Calculations on MnCoZn₂ (I4/mmm) with r2SCAN yield a formation enthalpy of -0.12 eV atom⁻¹.